Simulation summary

Crystal & Symmetry & Case & Theory & Calculated min. direct gap [eV] \\
\hline
La$_{3}$O$_{8}$Re & Cmcm & under +2.25% shear between [010] and [100] & HSE06@PBE & 3.439 \\
AlGa$_{5}$In$_{2}$N$_{8}$ & Cm & +3% biaxial strain parallel to (100) & DFT-PBEsol & 1.085 \\
Cs2TiF6 & P-3m1 & -2.4% uniaxial strain along [1-100] & DFT (LDA) & 5.106 \\
ordered Ga$_{0.5}$Al$_{0.5}$As & P3m1 & -0.75% biaxial strain parallel to (0001) & DFT-PBE & 0.897 \\